Calculated properties

The etch step CCl4(g) → CCl3 (on 2 Ti) + Cl (on 1 Ti), where the CCl3 is held only through its Cl, with no bond from its C to the surface (CCl4 breaking its C-Cl bond) on bare (001) face of tetragonal-phase SrTiO₃, terminated by a TiO₂ plane (1.21 nm² cell) was studied in transition-state theory on RPBE//r2SCAN+rVV10 (remark: not checked against measurements; a spin crossing wasn't calculated; the saddle may be that of another motion), where its log10 r (r in s⁻¹ per free site) from the gas phase at 1 Torr, 25 °C equals -15.7, its log10 r (r in s⁻¹ per free site) from the gas phase at 1 Torr, 250 °C equals -7.7 and its log10 r (r in s⁻¹ per free site) from the gas phase at 1 Torr, 600 °C equals -3.2.

Within binary-encounter-Bethe (BEB) theory on G0W0 levels//ωB97X-D3(BJ), gaseous Hf(OMe)3 (name: trimethoxohafnium) (remark: not checked against measurements) is found to have a Maxwell-averaged electron ionisation rate coefficient ⟨σv⟩ at Te = 2 eV of 1.4e-15 m³/s, a Maxwell-averaged electron ionisation rate coefficient ⟨σv⟩ at Te = 3 eV of 6.9e-15 m³/s, a Maxwell-averaged electron ionisation rate coefficient ⟨σv⟩ at Te = 5 eV of 3.3e-14 m³/s and a Maxwell-averaged electron ionisation rate coefficient ⟨σv⟩ at Te = 10 eV of 1.5e-13 m³/s.

Within RPBE ΔSCF on r2SCAN+rVV10 geometries, a surface Si atom (bonded to 3 Co and 3 Si, and to Cl of the adsorbate; level with the adsorbate-free surface's top heavy atom) beside intact adsorbed WCl5 on CoSi₂(111) (bare, Si-Co-Si termination) (coverage 0.91 per nm²) (remark: its lab check passed, but had no case like this; may be in another magnetic state; at best metastable, as a reacted form is lower) is found to have a Si 2p3/2 core-level binding energy relative to EF (calibrated against one experimental peak) of 99.62 eV and a ΔEB(Si 2p3/2) relative to the substrate line of 0.12 eV.

Within PBEsol ΔSCF on r2SCAN+rVV10 geometries, a C atom (bonded to 3 H and N; one of 4 alike) of intact adsorbed Hf(NEtMe)4 on bare (100) face of TiN (coverage 0.56 per nm²) (remark: not checked against measurements; the hole is probably overscreened in this small cell) is found to have a core-level C 1s binding-energy shift (relative to C bonded to 3 H and N in gaseous Hf(NEtMe)4, a mean over 4 such atoms, after adding the adsorbate-free surface's work function) of -1.50 eV.